tetragonal CoRuSe2 in No. 115 by r²SCAN+rVV10 => σ_abs/V for a small spherical nanoparticle in water at λ = 400–700 nm 15 μm²/μm³, σ_abs/V for a small spherical nanoparticle in water at λ = 700–1350 nm 3.7 μm²/μm³
monoclinic K2BaPuO6 in No. 14 by r2SCAN => size of the Ba NMR quadrupolar coupling C_Q 23.5 MHz, maximum barium nuclear quadrupole resonance (NQR) frequency 12.7 MHz
triclinic C4H16Cl2CuN4O8 in No. 2 by r²SCAN+rVV10 => stiffness matrix element C45 1.7 GPa, stiffness matrix element C46 -1.0 GPa, stiffness matrix element C56 4.6 GPa
tetragonal Co2CuSi2 in No. 127 by r2SCAN => size of the Cu NMR quadrupolar coupling C_Q 14.5 MHz, maximum copper nuclear quadrupole resonance (NQR) frequency 7.23 MHz, electric field gradient (EFG) V_zz at silicon nuclei -2.40 ×10²¹ V/m², η of the EFG at Si 0.25
orthorhombic Y2NiPtAl4 in No. 38 by r2SCAN => imaginary part of the interband dielectric function at 3 eV 11, imaginary part of the interband dielectric function at 5 eV 8.5
monoclinic Tl3Pm2TmSe6 in No. 12 by r²SCAN+rVV10 => Tm–Se nearest-neighbor distance 2.83 Å, Pm–Se nearest-neighbor distance 2.93 Å, Tl–Se nearest-neighbor distance 3.27 Å
triclinic SrMn2(PO4)2 in No. 2 by r²SCAN+U => calculated smallest direct gap 4.01 eV
ternary skutterudite Rh2Ge3Se3 by r2SCAN => calculated hydrostatic deformation potential of the lowest direct gap (dE/d ln V) -2.27 eV, B 110 GPa
monoclinic C3H5F5O2S in No. 14 by r²SCAN+rVV10 => S 3p orbital occupancy per atom 1.4, sulfur 3p band centre (filled states only, valence band top at zero) -8.67 eV, F 2p orbital occupancy per atom 5.3, fluorine 2p band centre (filled states only, valence band top at zero) -4.62 eV
CsRb2Tl3F6 in C2/m by r2SCAN => mean atomic volume 22.9 Å3/atom
monoclinic BaFe2Nb2(PO4)6 in No. 14 by r²SCAN+U => net magnetic moment μ 0.00 μB per atom
monoclinic Y8NiGa2 in No. 12 by r2SCAN => mean atomic volume 26.6 Å3/atom
monoclinic Cs2SrCo3F12 in No. 12 by r²SCAN+U => E(VB) − E(VB−1) in the spin channel of the valence-band maximum 0.19 eV, energy offset to the valence-band maximum of the other spin channel 0.80 eV
orthorhombic Mn2SnO4 (manganese orthostannate) in No. 74 by r²SCAN+U => stiffness matrix element C44 73.1 GPa, stiffness matrix element C55 60.8 GPa, stiffness matrix element C66 34.2 GPa
monoclinic NaGeSe2 in No. 10 by r²SCAN+rVV10 shifted to the HSE06 gap => calculated energy difference ΔE (absorption onset minus band gap) 0.48 eV, direct absorption edge (α = 10 μm⁻¹) 3.19 eV, direct contribution to the absorption coefficient at 589 nm 3.4 per μm, ideal solar cell efficiency η (thickness L = 0.5 μm, direct absorption) 23.1 %
MnTe5 in Cmmm by r²SCAN+rVV10 (remark: elastically unstable) => stiffness matrix element C44 -1.8 GPa, stiffness matrix element C55 9.0 GPa, stiffness matrix element C66 22.0 GPa